With PET-OMat-S (machine-learned potential), we obtain for Ru2CuPtO8 [Immm] (biaxially strained by -1.5% in the (100) plane) a lowest optical phonon at the zone centre (negative if imaginary) of 98.50 cm⁻¹.
With r²SCAN, we obtain for ordered RhCd0.5Mg1.5 [Cmmm] a lowest optical phonon at the zone centre (negative if imaginary) of 61.80 cm⁻¹.
With r²SCAN, we obtain for B-type Sc2O3 [C2/m] (+1.5% uniaxial strain along [001], other dimensions held) a lowest optical phonon at the zone centre (negative if imaginary) of 116.1 cm⁻¹, a mean electronic relative permittivity of 4.628 and a long-wavelength refractive index (mean over directions) of 2.151. Measurements on unstrained Sc2O3 (Ia-3) find an electronic permittivity of 4 (square of refractive index). Measurements on unstrained Sc2O3 (cubic, Ia-3) find a refractive index of 1.9943 (at 589 nm).
With PBEsol, we obtain for Cu2HgTiSSe3 [Cm] a lowest optical phonon at the zone centre (negative if imaginary) of 33.45 cm⁻¹.
With HSE06, we obtain for zinc orthosilicate-III (sheared by +4.5% between the [001] and [010] axes) a lowest optical phonon at the zone centre (negative if imaginary) of 70.09 cm⁻¹.
With MACE-MPA-0 (machine-learned potential), we obtain for Lu6Pb3O2 [I4/mmm] a lowest optical phonon at the zone centre (negative if imaginary) of 32.42 cm⁻¹.
Calculations on CsZn2 [Imma] (in the unit cell of CsHg2) with PET-OMat-S (machine-learned potential) (remark: doubtful: it relaxed to a cell whose proportions differ from the given one's by over 8%) yield a lowest optical phonon at the zone centre (negative if imaginary) of 23.89 cm⁻¹.
With HSE06, we obtain for Ti2VCu [P42/mmc] (in the unit cell of Ti2VAu) a lowest optical phonon at the zone centre (negative if imaginary) of 89.64 cm⁻¹.
With PET-OMAD-S (machine-learned potential), we obtain for ordered Cd0.5Hg0.5S [R3m] a lowest optical phonon at the zone centre (negative if imaginary) of 20.54 cm⁻¹.
With PBEsol, we obtain for RbNaH2I4 [I222] a lowest optical phonon at the zone centre (negative if imaginary) of 25.02 cm⁻¹, a mean electronic relative permittivity of 3.562 and a long-wavelength refractive index (mean over directions) of 1.887.
Calculations on MoGaAs [P4/nmm] with PBEsol yield a lowest optical phonon at the zone centre (negative if imaginary) of 119.9 cm⁻¹.
With PET-OMAD-S (machine-learned potential), we obtain for In2AlGaAs2Sb2 [Pm] (biaxially strained by -3% in the (001) plane) a lowest optical phonon at the zone centre (negative if imaginary) of 35.82 cm⁻¹.
With r²SCAN, we obtain for Ba2ZrTiN4 [P4mm] (+2.4% biaxial strain in (001), no Poisson relaxation) a lowest optical phonon at the zone centre (negative if imaginary) of 72.38 cm⁻¹.
Calculations on In3PAs2 [I-4m2] with LDA yield a lowest optical phonon at the zone centre (negative if imaginary) of 49.47 cm⁻¹.
With PBEsol, we obtain for antifluorite magnesium methanide (biaxially strained by -1.5% in the (001) plane) a lowest optical phonon at the zone centre (negative if imaginary) of 370.9 cm⁻¹, a mean electronic relative permittivity of 8.614, a long-wavelength refractive index (mean over directions) of 2.935 and a birefringence (extraordinary less ordinary index) of -0.003.
With PBEsol, we obtain for TiCuAl2 [P4/mmm] a lowest optical phonon at the zone centre (negative if imaginary) of 161.7 cm⁻¹, a resistivity from phonons at 300 K (in the basal plane) of 13.23 μΩ cm, a resistivity from phonons at 300 K (along c) of 8.566 μΩ cm, an electron-phonon coupling constant λ of 0.190 and an electrons' mean free path at 300 K of 12.75 nm.